Computed values

When tetragonal Sn$_{4}$RuMn [I422] is calculated with DFT-r2SCAN, the theoretical density is 8.73 g cm⁻³, the signed distance to the hull of all other phases (positive above) is 39 meV per atom, the cohesion energy is 3.80 eV/atom and the electronic DOS g(E$_{F}$) is 0.42 per eV per atom.
When cubic Ga$_{2}$Co$_{21}$B$_{6}$ (100) [Fm-3m] is calculated with DFT-r2SCAN, the specific surface energy is 2.4 J/m².
We ran DFT-r2SCAN on interstitial carbon (C$_\text{i}$) in hexagonal Zr$_{2}$GeN [P6$_{3}$/mmc] and found that its binding energy of an extra carbon atom to the host lattice is -0.91 eV, its volume occupied by a single inserted C atom is 8.6 Å3 and its Δμ$_{tot}$ of the cell upon incorporation of a single C atom is 0.00 μ_B.
We ran DFT-r2SCAN on orthorhombic Ga$_{2}$Co$_{3}$Ge [Cmmm] and found that its largest site-resolved magnetic moment is 0.76 μ_B, its saturation magnetization is 0.32 T, its Fermi-level spin polarization magnitude is 24 % and its energy change from FM to the most stable non-FM ordering is 18 meV per magnetic atom.